Task: estimate the r²SCAN+rVV10 result for an O atom (bonded to W, and to Al and Ru of the surface) of intact adsorbed WOCl4 on clean (110)-oriented RuAl surface (coverage 1.00 per nm²) (remark: at best metastable, as a reacted form is lower).
Answer: interatomic distance between bonded O and W atoms 1.80 angstrom, bond length between adsorbate O and surface Al 1.99 angstrom, bond length between adsorbate O and surface Ru 2.28 angstrom and vertical position with respect to the top non-H surface atom prior to adsorption 1.6 angstrom